r²SCAN predicts that ScCoGe in Pnma, #62 has a G of 77.1 GPa, a Young's modulus of 190 GPa, a Poisson's ratio of 0.23, a crystallographic density D_x of 6.34 g cm⁻³, a hydrostatic bulk modulus of 116 GPa and a universal elastic anisotropy index of 0.20.
r²SCAN gives Au5CdAl2 in Immm an E_f of -0.3 eV per atom.
r²SCAN+U gives LiNd2FeO6 in R-3, #148 an energy offset ΔE to the next same-spin valence band of 0.15 eV.
r²SCAN gives La2AuGa4Al3 in P-4m2 an imaginary part of the interband dielectric function at 3 eV of 17 and an imaginary part of the interband dielectric function at 5 eV of 7.4.
r²SCAN gives Ca2CuNiN2 in Pmmm, #47 an imaginary part of the interband dielectric function at 3 eV of 6.1 and an imaginary part of the interband dielectric function at 5 eV of 5.0.
r²SCAN+rVV10 shifted to the HSE06 gap predicts that Fr5Br4Cl in Immm, #71 has a long-wavelength index of refraction of 1.65, a high-frequency dielectric constant of 2.71, a refractive index at a wavelength of 589 nm of 1.67, a birefringence Δn at long wavelengths of 0.001, a birefringence at 589 nm of 0.001 and a ν_d of 38.
r²SCAN gives Ta4GaC2S in P-6m2, #187 a ħω_p (intraband, unscreened) of 4.90 eV, a lowest principal unscreened plasma frequency of 2.17 eV, a lowest volume plasmon energy E_p of 22.34 eV, a plasmonic figure of merit −ε′/ε″ at 633 nm of 0.43, a solar absorptivity of the opaque material of 38 % and a T_lum (film thickness 10 nm) of 31 %.
r²SCAN+rVV10 predicts that Y2SbS in R-3m has a DOS-weighted average of E − E_F over occupied S 3p states of -5.31 eV.
r²SCAN predicts that Sr2MgGa3 in Fmmm has a λ at the reflectance dip of 460 nm and a dip reflectivity R_dip of 46 %.
r²SCAN gives Pd9Cu2Sn in P4/mmm, #123 a cell volume per atom of 15 Å3/atom.
r²SCAN predicts that Y2Co2GeC in Immm has a closest Co–C contact distance of 1.76 angstrom, a closest Co–Ge contact distance of 2.33 angstrom and a closest Y–C contact distance of 2.54 angstrom.
r²SCAN gives Au2ZnSn in Pmmn a calculated band gap of 0.0 eV.